Simulation summary

| formula | symmetry | functional | formation energy [eV/atom] |
|---|---|---|---|
| monoclinic Nb₂MoO₆(SeO₃)₂ | C2 | HSE06+D3 | -1.7 |
| monoclinic ordered MgPtGe₀.₅Si₀.₅ | P2₁/m | r²SCAN | -0.7 |